DFT results

Task: estimate the HISS result for an O vacancy with added N near the interface of amorphous Al2O3 on amorphous InGa3Zn2O8 (0.4 Å into the amorphous Al2O3 from interface 2) (remark: one site in one model; includes a wider rearrangement of the stack; an unsure charge correction; the same calculation in HSE06 missed its lab check).
Answer: +4/+3 CTL referenced to the VBM of amorphous InGa3Zn2O8 2.22 eV and +4/+2 CTL referenced to the VBM of amorphous InGa3Zn2O8 2.37 eV